Computed values

- Ru(acac)(CO)2* dissociation on Ru(10-15) (forming Ru(CO)2* + acac*), acac: acetylacetonate: rev-vdW-DF2 (remark: this method puts whole depositions too far uphill) reaction energy E_rxn, non-interacting separate adsorbates -0.51 eV
- dissociation step *CHC → *CH + *C on the (111) facet of Cu: rev-vdW-DF2 (remark: not checked against measurements) reaction energy E_rxn, non-interacting separate adsorbates 2.44 eV
- amorphous HfO2 with 6.7 OH per nm², reaction O-H* + HfCp(NMe2)3 → O-Hf(C5H5)(NMe2)2* + HNMe2 (HfCp(NMe2)3 = (cyclopentadienyl)tris(dimethylamido)hafnium) at a full inhibitor layer of methanesulfonic acid (bound by MeSO3H + OH* → CH3SO3* + H2O; 4.2 per nm²), less one molecule per cell,, 1.19 nm² cell: r2SCAN+rVV10 (remark: not checked against measurements; a spectator ligand has slipped on or left its metal; one patch of a glass that a learned potential made; the reference layer relaxed to a lower form) final-state energy with products adsorbed, relative to reactants at infinite separation 0.58 eV
- amorphous Ta2O5 with 4.7 OH/nm², reaction Mo(CO)6 → Mo(CO)5* + CO, 1.27 nm² supercell: r2SCAN+rVV10 (remark: not checked against measurements; one patch of a glass that a learned potential made; the slab has a lower form) final-state energy with products adsorbed, relative to reactants at infinite separation -0.25 eV, net reaction energy with reactants and products at infinite separation 0.06 eV, byproduct desorption energy, E_des 0.30 eV
- surface dissociation step Al(CH3)Cl* + * → Al(CH3)* + Cl* on Al/Ir-terminated IrAl(110): optB88-vdW//rev-vdW-DF2 (remark: this method puts whole depositions too far uphill) reaction energy E_rxn, non-interacting separate adsorbates 0.18 eV
- NH3(ads) → NH2(ads) + H(ads) on HfSi(210) (Si termination, b < c < a setting): r2SCAN+rVV10//rev-vdW-DF2 (remark: not checked against measurements) reaction energy E_rxn, non-interacting separate adsorbates 0.30 eV
- Al2O3 (amorphous), reaction Al-O + H2S → Al-SH + H-O of one molecule with one Al-O bond, a single typical 1.77 Å bond between the attacked Al (bound to 5 O) and the leaving O (bound to 3 Al, angles to the bond 127° and 130°): r2SCAN+rVV10 (remark: this method missed its lab check on reaction energies; a learned potential made the glass; other bonds change too; the search is unsure in glasses with a metal; the molecule falls apart with no barrier; the attacked bond doesn't fully break; includes a lasting rearrangement of the glass) ΔE_rxn (vs. free molecule + empty glass, negative = favourable) 3.58 eV
- MoOBr3* dissociation to MoOBr2* and Br* on Mo/Si-terminated t-MoSi2(110): r2SCAN+rVV10//rev-vdW-DF2 (remark: this method puts whole depositions too far uphill) reaction energy E_rxn, non-interacting separate adsorbates 0.07 eV
- CCHCHCHCHC* dissociation to CCHCHCCHC* + H* at the (111) surface of rhodium: rev-vdW-DF2 (remark: not checked against measurements) reaction energy E_rxn, non-interacting separate adsorbates 0.15 eV
- P2* ⟶ 2 P* on TaSi2(10-12) with Si termination: RPBE//rev-vdW-DF2 (remark: not checked against measurements; the surface itself rearranges) reaction energy E_rxn, non-interacting separate adsorbates -0.25 eV
- the reaction AlI* → Al* + I* on Al/Sc-terminated Al3Sc(111): rev-vdW-DF2 (remark: this method puts whole depositions too far uphill) reaction energy E_rxn, non-interacting separate adsorbates -0.26 eV
- conversion of adsorbed (CH3)2NNH2 and adsorbed oxygen into adsorbed CH3N(CH2)NH2 and adsorbed OH on Mo(110): rev-vdW-DF2 (remark: not checked against measurements) reaction energy E_rxn, non-interacting separate adsorbates 0.33 eV
- a-Si2N2O (NH2: 1.7 nm⁻², OH: 3.4 nm⁻², NH: 3.4 nm⁻²), reaction O-H* + HfCl4 → O-HfCl3* + HCl at a full inhibitor layer of (dimethylamino)trimethylsilane (bound by SiMe3(NMe2) + H* → SiC3H9* + C2H7N; 2.5 per nm²), 1.18 nm² supercell: r2SCAN+rVV10 (remark: not checked against measurements; its edge-sharing tetrahedra may be unusually reactive; one patch of a glass that a learned potential made; the slab has a lower form) net reaction energy with reactants and products at infinite separation 1.03 eV
- amorphous SiO2 with 4.1 OH per nm², reaction O-H* + Hf(MeCp)2Me2 → O-Hf(MeCp)2Me* + CH4 (Hf(MeCp)2Me2 = dimethylbis(methylcyclopentadienyl)hafnium) at a full inhibitor layer of (dimethylamino)trimethylsilane (bound by SiMe3(NMe2) + H* → SiC3H9* + C2H7N; 2.8 per nm²), 1.45 nm² cell: optB88-vdW//r2SCAN+rVV10 (remark: not checked against measurements; a spectator ligand has slipped on or left its metal; one patch of a glass that a learned potential made; the slab has a lower form) final-state energy with products adsorbed, relative to reactants at infinite separation 0.62 eV, net reaction energy with reactants and products at infinite separation 0.25 eV
- the reaction CHNCHC* → CCHNC* + H* on Co/Si-terminated CoSi(100): r2SCAN+rVV10//rev-vdW-DF2 (remark: not checked against measurements; the slab's lower magnetic state isn't used) reaction energy E_rxn, non-interacting separate adsorbates 0.61 eV
- *CH2NH2 decomposition to *CH2 + *NH2 over the Si-terminated (021) facet of ZrSi2 (lattice constants c < a < b): r2SCAN+rVV10//rev-vdW-DF2 (remark: not checked against measurements) reaction energy E_rxn, non-interacting separate adsorbates -0.95 eV
- NO* dissociation to N* and O* on γ-TiAl(110) with Al termination: r2SCAN+rVV10//rev-vdW-DF2 (remark: not checked against measurements; the slab's lower magnetic state isn't used) reaction energy E_rxn, non-interacting separate adsorbates -3.91 eV
- surface dissociation step CH2NH2* + * → CHNH2* + H* on Al/Ni-terminated NiAl(110): rev-vdW-DF2 (remark: not checked against measurements) reaction energy E_rxn, non-interacting separate adsorbates 0.24 eV
- Si(100)-(2×1), with one H on each dimer atom, etch step (*Si)2(*SiH)GeH + HCl(g) → (*Si)(*SiH)GeHCl + *SiH (HCl breaking the Ge-Si back bond; Ge in place of the reacting Si atom), 1.18 nm² cell: rev-vdW-DF2//r2SCAN+rVV10 (remark: not checked against measurements) reaction energy relative to the separated reactants 0.11 eV
- amorphous MoO3, OH coverage 4.1 nm⁻² (native MoOx model), reaction O-H* + MoCl5 → O-MoCl4* + HCl at a full inhibitor layer of ethanol (bound by EtOH + OH* → C2H5O* + H2O; 3.4 per nm²), less one molecule per cell,, 1.46 nm² supercell: optB88-vdW//r2SCAN+rVV10 (remark: not checked against measurements; one patch of a glass that a learned potential made) final-state energy with products adsorbed, relative to reactants at infinite separation -1.12 eV
- the reaction SiCH3* → CH3* + Si* on Ir(111): r2SCAN+rVV10//rev-vdW-DF2 (remark: not checked against measurements) reaction energy E_rxn, non-interacting separate adsorbates 0.84 eV
- clean AlN(10-10), etch step HCl(g) → Cl (on 1 Al) + H (on 1 N) (HCl splitting its H-Cl bond, starting over Al and N), 0.93 nm² surface cell: rev-vdW-DF2//r2SCAN+rVV10 (remark: not checked against measurements) product energy relative to the separated reactants -3.07 eV, energy of the same dissociation (from the separated reactants to its lowest product found, which may be bonded otherwise than in the equation) -3.26 eV
- the reaction C2H5* → C2H4* + H* on Si-terminated MnP-type RhSi(011) (axes b < a < c): RPBE//rev-vdW-DF2 (remark: not checked against measurements) reaction energy E_rxn, non-interacting separate adsorbates 0.63 eV
- clean W(110) surface, reaction MoCl5 → MoCl4* + Cl* at a full inhibitor layer of butylamine (bound by BuNH2 → C4H10N* + ½ H2; 6.1 per nm²), less one molecule per cell,, 1.48 nm² supercell: optB88-vdW//r2SCAN+rVV10 (remark: not checked against measurements; other bonds change too; the inhibitors move aside, over an unknown barrier) final-state energy with products adsorbed, relative to reactants at infinite separation -2.92 eV
- Si(001)-2×1 with H background coverage around the reaction site and one C atom just beneath that site, reaction Cl* + H* → HCl(g) (recombinative desorption) at neighbouring atoms of two dimers in one row (Si-Cl and Si-H), 2.36 nm² surface cell: rev-vdW-DF2//r2SCAN+rVV10 (remark: not checked against measurements) net reaction energy to the desorbed, separated products 3.18 eV, reaction energy with products still adsorbed 2.91 eV, E_des (product) 0.27 eV
- reaction dmbd* → CH3C(CH2)C(CH2)CH2* + H* on Ru/Si-terminated CsCl-type RuSi(110), dmbd: 2,3-dimethylbutadiene: optB88-vdW//rev-vdW-DF2 (remark: not checked against measurements) reaction energy E_rxn, non-interacting separate adsorbates 0.60 eV
- HfSiO4 (amorphous), reaction Si-O + H2O → Si-OH + H-O of one molecule with one Si-O bond, at one 1.59 Å bond chosen for a low-energy saddle point, where the Si under attack has 4 O neighbours and the leaving O has 1 Si and 1 Hf, its other bond lying at 117° to this one: r2SCAN+rVV10 (remark: this method missed its lab check on reaction energies; a learned potential made the glass; other bonds change too; the search is unsure in glasses with a metal; the attacked bond doesn't fully break) ΔE_rxn (vs. free molecule + empty glass, negative = favourable) -0.48 eV
- CH3N(CH3)CH2CN(CH3)CH3* dissociation to CH3N(CH2)CH2CN(CH3)CH3* + H* at the (111) surface of nickel: r2SCAN+rVV10//rev-vdW-DF2 (remark: not checked against measurements) reaction energy E_rxn, non-interacting separate adsorbates -0.05 eV
- the reaction NH3* + I* → NH2* + HI* on Mo/N-terminated β-Mo2N(001): r2SCAN+rVV10//rev-vdW-DF2 (remark: not checked against measurements; the program warned about an electronic state) reaction energy E_rxn, non-interacting separate adsorbates 2.25 eV
- the reaction Al(CH3CH(CH2)CH3)2Cl* → Al(CH3CH(CH2)CH3)Cl* + CH3CH(CH2)CH3* on Al/Co-terminated CoAl(110): r2SCAN+rVV10//rev-vdW-DF2 (remark: this method puts whole depositions too far uphill; the slab's lower magnetic state isn't used) reaction energy E_rxn, non-interacting separate adsorbates -0.58 eV
- clean Pt(111) surface, reaction Ru(tmm)(CO)3 → Ru(tmm)(CO)2* + CO* (Ru(tmm)(CO)3 = tricarbonyl(trimethylenemethane)ruthenium), 1.07 nm² supercell: RPBE//r2SCAN+rVV10 (remark: not checked against measurements; its electronic state is in doubt) ΔE, separated reactants → adsorbed products, annealed surface -1.19 eV
- H-covered Si0.5Ge0.5(100) surface (2×1, 1 H on each dimer atom), etch step (*Ge)2(*SiH)GeH + Cl(g) → (*Ge)2(*SiH)Ge• + HCl(g) (Cl• taking H), 1.22 nm² surface cell: rev-vdW-DF2//r2SCAN+rVV10 (remark: not checked against measurements; one random arrangement of the alloy; without the halogen atom's spin-orbit coupling) reaction energy ΔE_r (free reactants → free products) -1.49 eV, energy of the adsorbed products relative to the separated reactants -1.73 eV